When the (11-20) surface of MgYPt4Al2 (R-3m) (6.4 Å film) is calculated with HSE06, the N(E) within ~0.2 eV of EF is 0.458 states/eV per atom.